We ran r2SCAN on the Ca3Zn(100) surface (space group Pnma, no. 62) (3.9 Å thin film) and found that its E_surf is 0.59 J m⁻².
When Ga substituting for B in TiCuB (space group Cmcm) (1 in 10) is calculated with HSE06, the density of electronic states g(E) within roughly 0.4 eV on either side of the Fermi level is 0.248 states/eV per atom.